Computed values

OH/H-terminated GaAs(110) (one OH on each top-layer Ga, one H on each top-layer As), Cl atom (in ClMoO2; bonded to Mo) of the adsorbed product of the step O-H* + MoO2Cl2 → O-MoO2Cl* + HCl, coverage 0.74 per nm²
functional: HSE06 ΔSCF on r²SCAN+rVV10 geometries
remark: not checked against measurements; the surface is metastable, as it has a lower form; the product may have lower forms; less sure, as electrons probably drifted into a level that the hole pulls down
Cl 2p3/2 XPS chemical shift referenced to the Cl atom bonded to Mo in the free MoO2Cl2 molecule: -1.96 eV

clean C54-TiSi2(001), F atom (bonded to B) of intact adsorbed BF3, coverage 0.64 per nm²
functional: r²SCAN+rVV10
remark: the thin slab distorts; the surface is metastable, as it has a lower form
d(F–B): 1.35 Å
z coordinate relative to the highest non-hydrogen atom of the slab without adsorbate: 3.0 Å

trisilylamine adsorbed on amorphous InGaZnO4 with 6.9 OH per nm², coverage 0.86 per nm², intact
functional: r²SCAN+rVV10
remark: one small patch, and a learned potential made the glass; the surface is metastable, as it has a lower form; at best metastable, as a reacted form is lower in r2SCAN+rVV10
surface deformation energy: 0.30 eV
adsorbate contribution to the deformation energy: 0.75 eV
adsorbate-slab interaction energy, excluding deformation energies: -1.92 eV
nonlocal dispersion contribution to the adsorption energy: -0.47 eV

isolated neutral P–Rh diatomic system, lowest electronic state found, spin-unrestricted
functional: scalar-relativistic r²SCAN
net number of unpaired electrons at 0.5 Å: 2
net number of unpaired electrons at 0.6 Å: 0.00
net number of unpaired electrons at 0.7 Å: 2
net number of unpaired electrons at 0.8 Å: 2
net number of unpaired electrons at 0.9 Å: 2
net number of unpaired electrons at 1 Å: 2